Formula & System & Functional & Remark & Result \\
\hline
gas-phase dissociation InMe(hfac) → In(hfac) + CH3 & hfac: hexafluoroacetylacetonato & ωB97M-V//ωB97X-D3(BJ) & not checked against measurements & bond dissociation energy at 0 K 0.69 eV \\
S on the Ni sublattice at the Σ9 (221)[1-10] symmetric tilt GB of CsCl-ordered NiAl & X_Ni substitutional at the GB, distance to GB plane 1.3 Å, one X atom per 0.74 nm² & DFT (r2SCAN) & not checked against measurements & segregation energy from a substitutional site in bulk NiAl (negative if bound) -1.28 eV \\
low-density a-InGaZnO4 (ρ = 5.24 g/cm³) & O atom (bonded to 1 In and 1 Ga; to 2 In and 1 Ga without the defect; 1.59 Å from the defect) at interstitial H (charge -1; as a hydroxyl; nearest metals Zn at 2.4 Å, Zn at 2.4 Å, Ga at 2.6 Å, In at 2.9 Å and In at 3.5 Å) & DFT (r2SCAN) & such values missed their lab check; a learned potential made the glass; it may ionize in a larger cell; metals trap two of the electrons, and in HSE06 such forms are almost never as stable as charge +1 & quadrupole coupling C_Q of ¹⁷O 4.87 MHz; field-gradient asymmetry η 0.54 \\
AlSb & W_Al defect & r2SCAN+rVV10 with HSE06 band edges & a further charge may be stable & highest stable charge 1 e; lowest stable charge -1 e \\